First-principles data

* molybdenum ditelluride, 2D form, +1% biaxial strain in its plane: CHGNet 0.3.0 (machine-learned potential) lowest zone-center optical phonon frequency (negative if imaginary) 89.41 cm⁻¹
* Ag2Se in Fm-3m, -2.4% biaxial strain in the (001) plane: PET-OMAD-S (machine-learned potential) lowest zone-center optical phonon frequency (negative if imaginary) 69.12 cm⁻¹
* GeSiO4 in F-43m, cubic, on the lattice of ZrSiO4: GGA-PBEsol lowest zone-center optical phonon frequency (negative if imaginary) 168.1 cm⁻¹, relative permittivity εr (electronic contribution, averaged over directions) 2.572
* Al2Cu in I4/mmm, at 6 GPa: EAM (force field) lowest zone-center optical phonon frequency (negative if imaginary) 220.3 cm⁻¹
* Na2TaNbO6 in R3, rhombohedral, -0.75% biaxial strain in the (0001) plane: GGA-PBE lowest zone-center optical phonon frequency (negative if imaginary) 133.0 cm⁻¹
* PbZnSe2, 2D form, +3% biaxial strain in its plane: PET-OMat-S+D3(BJ) (machine-learned potential) lowest zone-center optical phonon frequency (negative if imaginary) 21.09 cm⁻¹
* InOF in Fddd: PET-OMat-S (machine-learned potential) lowest zone-center optical phonon frequency (negative if imaginary) -25.07 cm⁻¹
* GaSi11 in Cm, monoclinic: PET-MAD-S 1.6 (machine-learned potential) lowest zone-center optical phonon frequency (negative if imaginary) 57.68 cm⁻¹